[DFT (PBEsol)] Hf₄InSn (No. 124), Nb substituting for Hf (Nb_Hf), 1 out of 16: near-Fermi-level density of states (DOS, window half-width ≈ 0.4 eV) = 0.673 states/eV per atom
[DFT (PBEsol)] Ge₇Si₃C₄ (No. 8), neutral Ge vacancy (V_Ge) (site 3 of 7), 42-atom simulation cell: near-Fermi-level density of states (DOS, window half-width ≈ 0.4 eV) = 0.234 states/eV per atom